DFT results

At the DFT-r2SCAN level, the (100) surface plane of Cu₂SnS₃ (dicopper tin trisulfide) in Cmc2₁ (thickness t = 11.4 Å) shows an electron affinity χ of 4.49 eV.

At the TASK level, a thin film exposing the (010) face of ordered Ga₀.₅Al₀.₅N (approx. thickness 8 Å, B instead of the outermost Ga) shows an electron affinity χ of 2.69 eV.

At the r2SCAN+D3(BJ) level, the (100) surface plane of Li₃NbO₄ (lithium orthoniobate) in I4/mmm (thickness t = 10.2 Å) shows an electron affinity χ of 4.58 eV.

At the DFT (LDA) level, a free-standing 2D crystal of CrGaSe₃ in Cmc2₁ (1L) shows an electron affinity χ of 5.05 eV.

At the DFT-HSE06 level, the (010) surface plane of Bi₃InS₆ in P2₁/m (thickness t = 4.0 Å) shows an electron affinity χ of 3.89 eV.

According to DFT-PBEsol, the (100) surface plane of K₂HOBr in P2₁/m (thickness t = 12.6 Å) has an electron affinity χ of 1.09 eV.

According to DFT-HSE06, the (10-11) surface of SrPtO3 in R-3 (9.2 Å film) has an electron affinity χ of 4.38 eV.

According to DFT-HSE06, the (100) surface plane of BaSrCdAs₂ in Cmc2₁ (thickness t = 4.5 Å) has an electron affinity χ of 1.53 eV.

According to vdW-DF3-opt1, the (112̄0) surface plane of K₂CuIrH₆ in P3̄m1 (thickness t = 11.3 Å) has an electron affinity χ of 2.16 eV.

According to DFT-r2SCAN, the (010) surface plane of BaMg₂S₃ in Immm (thickness t = 5.2 Å) has an electron affinity χ of 2.28 eV.

At the DFT-HSE06 level, the (112̄0) surface plane of Sr₂CN₂F₂ in P3̄m1 (thickness t = 10.0 Å) shows an electron affinity χ of 0.92 eV.

At the DFT-HSE06 level, the (010) surface of Mg5SSe4 in Immm (10.8 Å film) shows an electron affinity χ of 2.86 eV.

According to DFT-r2SCAN, the (001) surface plane of Hf₂TiO₆ in P4₂/mnm (thickness t = 14.0 Å) has an electron affinity χ of 1.89 eV.

At the DFT-HSE06 level, a (11-20) film of Sr2AsI (about 9 Å thick (on the ordered crystal's own axes), with P for the outermost As) shows an electron affinity χ of 1.93 eV.

At the DFT-r2SCAN level, the (010) surface of Rb2Na3Br5 in C2/m (4.5 Å film) shows an electron affinity χ of 1.22 eV.

According to DFT-HSE06, the (010) surface plane of ScPdP in Pnma (thickness t = 7.6 Å) has an electron affinity χ of 3.62 eV.

At the HISS level, the (001) surface plane of HgP₂ in P4₃2₁2 (thickness t = 19.6 Å) shows an electron affinity χ of 3.13 eV.

According to TASK, the (100) surface plane of ordered Ga₀.₄Al₀.₆P in C2 (thickness t = 4.3 Å) has an electron affinity χ of 4.17 eV.

At the r2SCAN+rVV10 level, the (110) surface of Ta2SnO6 in C2/m (7.1 Å film) shows an electron affinity χ of 2.85 eV.

At the DFT-PBEsol level, the (010) surface of Ag2Zn2TeO6 in C2/m (4.6 Å film) shows an electron affinity χ of 4.31 eV.

At the DFT-HSE06 level, a thin film exposing the (100) face of KNa₂VO₄ (≈14-Å-thick layer, indices in the ordered crystal's lattice basis) shows an electron affinity χ of 2.17 eV.

According to HSE06+D3, a sheet of Y2GeCl2 in P-3m1 (2 layers) has an electron affinity χ of 3.95 eV.

According to DFT-PBEsol, the (11-20) surface of Y2PdAs2 in P63mc (8.5 Å film) has an electron affinity χ of 3.71 eV.

According to DFT-HSE06, the (001) surface plane of CaV₂O₆ (calcium metavanadate) in C2/c (thickness t = 5.6 Å) has an electron affinity χ of 4.89 eV.

At the DFT-PBEsol level, the (112̄0) surface plane of RbGeSbBr₆ in P312 (thickness t = 7.2 Å) shows an electron affinity χ of 3.57 eV.

At the HISS level, a sheet of Zr2TiS3Se3 shows an electron affinity χ of 5.15 eV.

At the DFT-r2SCAN level, the (001) surface of Ba2NiN2 in I4/mmm (12.6 Å film) shows an electron affinity χ of 0.88 eV.

At the DFT-HSE06 level, the (001) surface plane of Ba₅P₄ in Cmce (thickness t = 4.2 Å) shows an electron affinity χ of 1.38 eV.

According to DFT-PBEsol, a free-standing 2D crystal of HfZr₂S₆ has an electron affinity χ of 5.30 eV.

According to AM05, the (100) surface of BaCuPS4 in I-4 (16.9 Å film) has an electron affinity χ of 2.46 eV.

When SnO2 (P42/mnm) is measured, the electron affinity is 4.9 eV. At the BEEF-vdW level, the (110) surface plane of α-PbO2-type stannic oxide in Pbcn (thickness t = 3.7 Å) shows an electron affinity χ of 6.06 eV.

At the DFT (LDA) level, a neutral O vacancy (site 1 of 3) in a sheet of PdN2O6 (36-atom cell) (remark: doubtful) shows an electron affinity χ of 5.71 eV.